Within r2SCAN meta-GGA, orthorhombic Y2IrRh3Ge4 (C222) is found to have a unit-cell parameter a of 5.818 Å, a cell parameter along the b axis of 5.820 Å and a c-axis lattice parameter of 10.30 Å. The point defect Ni_{Pt} in trigonal Zr3Pt2AuAl3 (P31m) (site fraction 1/6) was studied in DFT (PBEsol), where its DOS near E_F (about ±0.4 eV) equals 0.538 states/eV per atom. Within HSE06 hybrid DFT, the neutral point defect N_{i} in monoclinic Li3H3N2 (Pm) (32 atoms per supercell) is found to have a calculated largest eigenvalue gap in the neighborhood of the Fermi level of 2.494 eV, a calculated energy separation between the highest filled and lowest empty states of 2.494 eV, a net spin magnetisation per cell of 1 Bohr magnetons and a maximum spin magnetic moment on a single atom of 0.373 Bohr magnetons. orthorhombic SrPd2AsP3 (Imm2) was studied in DFT (PBEsol) (remark: doubtful: the cell and its end members may not have kept one structure), where its mixing energy relative to SrPd2P4 and SrPd2As4 in the I4/mmm structure equals 17.51 meV/atom. triclinic HfPb5O8 (P1) (middle pair) was studied in DFT (PBEsol) (remark: doubtful: the reference from which the result counts may be unsound), where its energy of the pair relative to the two isolated defects equals 2.105 eV. The point defect Ge_{V} in D022 vanadium trialuminide (site fraction 1/9) was studied in DFT (PBEsol), where its ΔE_sub equals 2.92 eV. Within DFT (PBEsol), the (010) surface of VMoO5 (Cm) (3.7 Å film) is found to have a maximum spin magnetic moment on a single atom of 0.603 Bohr magnetons. Within DD-r2SCANH, trigonal Mg2Cd4SeTe5 (P3m1) is found to have a calculated largest eigenvalue gap in the neighborhood of the Fermi level of 1.880 eV and a calculated energy separation between the highest filled and lowest empty states of 1.880 eV. triclinic MnAuO3 (P-1) was studied in HISS (remark: not the ground state), where its calculated largest eigenvalue gap in the neighborhood of the Fermi level equals 3.038 eV, its calculated energy separation between the highest filled and lowest empty states equals 3.038 eV and its maximum spin magnetic moment on a single atom equals 3.478 Bohr magnetons. Within r2SCAN meta-GGA, orthorhombic K2Pd3Te4 (Fmmm) is found to have a formation energy of -0.71 eV atom⁻¹. The (001) facet of monoclinic LaAl3O6 (C2/c) (thickness t = 5.4 Å) was studied in r2SCAN meta-GGA, where its surface energy per unit area equals 1.30 J m⁻². Within PET-OMat-S+D3(BJ) (machine-learned potential), triclinic Zn2HgSe3 (P1) is found to have a G_VRH of 23.42 GPa, an E_VRH of 61.91 GPa, a frequency of the highest optical mode at Γ in the computed cell of 245.2 cm^-1, a Hill-averaged Poisson ratio of 0.322, an isotropic aggregate V_P of 3.545 km/s and an isotropic aggregate V_S of 1.817 km/s.